DFT results

We ran r2SCAN on orthorhombic GaSnF5 (space group No. 71) and found that its electron density-of-states effective mass is 1.0 m_e, its effective conduction band density of states (300 K) is 2.6e+19 cm^-3, its energy separation between the two lowest conduction bands is 1.73 eV, its hole effective mass m_p* is 2.1 m_e, its hole DOS mass m_dh is 5.0 m_e and its hole effective density of states (Nv) at 300 K is 2.8e+20 cm^-3. When monoclinic MnAl2I4Br4 (space group No. 12) is calculated with r2SCAN+U+rVV10 shifted to the HSE06 gap, the long-wavelength refractive index is 1.94, the ε_∞ is 3.76, the RI at 589 nm is 1.99, the birefringence in the long-wavelength limit is 0.076, the refractive-index anisotropy at 589 nm is 0.087 and the Abbe number V_d is 25. We ran r2SCAN on orthorhombic Sc7Co2S2 (space group No. 44) and found that its atomic volume is 18.4 Å³/atom. When Ru2OBr8 (space group C2/m) is calculated with r2SCAN+rVV10, the electron density-of-states effective mass is 10 m_e, the effective conduction band density of states (300 K) is 8.1e+20 cm^-3, the energy separation between the two lowest conduction bands is 0.02 eV, the hole effective mass m_p* is 1.1 m_e, the hole DOS mass m_dh is 2.2 m_e and the hole effective density of states (Nv) at 300 K is 7.9e+19 cm^-3.